Calculated properties

GGA-PBEsol gives a neutral Li interstitial in CsLiMnTe2 (space group I-4m2) (45-atom cell, from the pure elements) (remark: not the ground state) a defect formation energy of -0.12 eV.
HSE06 hybrid DFT gives a neutral Zr-on-Nb antisite in ZrNb2P (space group Cmcm) (24-atom cell, from the pure elements) (remark: doubtful: it includes the strain energy of another functional's geometry) a defect formation energy of 0.24 eV.
DFT-LDA predicts that a neutral Cd vacancy (site 3 of 3) in Cd3ZnSe3Te (space group Pmm2) (32-atom cell, from the pure elements) (remark: doubtful: it includes the strain energy of another functional's geometry) has a defect formation energy of 3.30 eV.
GGA-PBEsol predicts that the neutral N vacancy (VN) (site 2 of 7) in AlGa6N7 (space group Cm) (28-atom cell, μ_i = μ_i(pure element)) has a defect formation energy of 3.71 eV.